| crystal | space group | theory | remark | energy of mixing from ZrTe2 and ZrS2 in the P63mc structure [meV/atom] |
|---|---|---|---|---|
| Zr4TeS7 | Cm | PET-OMAD-S (machine-learned potential) | doubtful: it includes the strain energy of another functional's geometry | -0.144 |